Ag₃Cu₄ intermetallic in Cm, (0 1 0) face, film thickness 4.1 Å / PBEsol / γ_surf 1.48 J m⁻²
L12 VRh₃ / HSE12s / computed bandgap energy 0.00 eV
GaAl₆P₄As₃ in Imm2, neutral Ga antisite on the P site (site 2 of 2), 28 atoms per supercell / LDA (remark: doubtful) / net spin magnetization integrated over the cell 0.164 μ_B / maximum local spin moment 0.052 μ_B
6R-tantalum(IV) sulfide in R3m, vanadium at the Ta position (site 2 of 2), 1 of 8 replaced / rVV10 / a 3.371 angstrom / lattice parameter c 35.95 angstrom / avg. dopant–NN distance (6 neighbors) 2.453 angstrom / relative change in volume per atom -0.830 %
Ta₃Ru intermetallic in P4/mmm, Au at the Ru position, 1 of 8 replaced / r2SCAN (remark: doubtful: it includes the strain energy of another functional's geometry) / substitution energy 1.74 eV
magnesium zinc telluride (MgZn₂Te₃) in C222₁, (1 1 0) face, film thickness 5.9 Å / PBEsol / electron affinity χ 3.54 eV
sodium copper fluoride (Na₂CuF₄) in P2₁/c, (0 1 0) face, film thickness 13.8 Å / PBEsol / maximum local spin moment 0.704 μ_B
In6NPSb4 in Pmm2, neutral In vacancy (next to 1 N), 24-atom cell / PBEsol / D(E) averaged from about 0.4 eV below to about 0.4 eV above EF 0.361 states/eV per atom